Computed values

Calculations on SnPbInI7 in Cm with PBEsol yield a ΔHf of -0.7 eV per atom.

Calculations on lead zinc selenide (Pb3ZnSe4) in Amm2 with WC yield a ΔHf of -0.5 eV per atom.